Computed values

formula  system  theory  remark  thermodynamically stable charge state for all Fermi levels in the GaN gap [e]
Ga dangling bond (backed by three N) with added F near the interface of SiO2 on the polar faces of GaN  d = 0.6 Å into GaN, interface 1: Ga-polar GaN(0001)/SiO2  DFT (r2SCAN)  one site in one model; shallow levels aren't counted; a lower structure may be missing  0.00